MACE-MPA-0 (machine-learned potential) run on ordered Cd₀.₅Zn₀.₅Sn₀.₅Ge₀.₅Se₂ [Pm, No. 6] finished: bulk elastic modulus = 24 GPa
HSE06 run on LuAlTa2O8 [Cmmm] finished: atomic volume = 11.6 A^3/atom
r2SCAN run on TiFe2Co2Au [Imm2], +2% biaxial strain in the (001) plane, other dimensions held (remark: doubtful) finished: wavenumber of the lowest-lying optical phonon at the Brillouin zone centre (negative if imaginary) = 103.5 cm⁻¹
HSE06 run on SnSb₂S₂Te₂ [R3m, No. 160] (remark: doubtful: it includes the strain energy of another functional's geometry) finished: heat of formation = -0.17 eV/atom
HSE06 run on BaYLiAg [I4/mmm] finished: N(E) within ~0.4 eV of E_F = 0.808 states/eV per atom, shear modulus (VRH average) = 13.14 GPa, aggregate Young's modulus Y (VRH) = 33.61 GPa, max. Γ phonon freq. (computed cell) = 293.4 cm⁻¹, energy of mixing ΔE_mix (reference states: BaYAg₂ and BaYLi₂, both in space group P4/mmm) = -17.64 meV per atom, Poisson's ratio (Voigt–Reuss–Hill average) = 0.279
GW (G₀W₀@PBEsol) run on TiSiC₂ [P4̄m2, No. 115] finished: computed VBM–CBM gap = 0.80 eV
MS0 run on TiPdAu [I4mm], -1.5% biaxial strain in the (110) plane, other dimensions held finished: N(E) within ~0.2 eV of E_F = 0.392 states/eV per atom, average Fermi velocity = 4.486 10⁵ m/s, E_strained − E_unstrained = 11.24 meV per atom, half-trace of the in-plane stress tensor (compression negative) = -7.835 GPa
rSCAN run on TaMo₃Se₇Te [P3m1, No. 156] (remark: doubtful: it includes the strain energy of another functional's geometry) finished: heat of formation = -0.74 eV/atom
HSE06+D3(BJ) run on Pd₃TeS₃Se₂ [P3m1, No. 156] finished: heat of formation = -0.34 eV/atom
LDA (VWN) run on Cd₂Ag₃ [Immm, No. 71] finished: N(E) within ~0.2 eV of E_F = 0.277 states/eV per atom
HLE17 run on CuAgB₂S₂Se₂ [C2, No. 5], +0.8% equibiaxial strain in (010) finished: computed minimum vertical band gap = 2.760 eV
HSE06 run on ZnHg4SSeTe3 [Cm] finished: atomic volume = 30.6 A^3/atom